| Crystal | Space group | Theory | Effective density of states in the valence band at 300 K [cm⁻³] | VB1–VB2 splitting in the spin channel of the VBM [eV] | Depth of the opposite-spin valence-band top below the VBM [eV] |
|---|---|---|---|---|---|
| Cl8 Co2 Rb1 Rh1 | R-3, rhombohedral | r2SCAN+U+rVV10 | 9e+20 | 0.01 | 0.00 |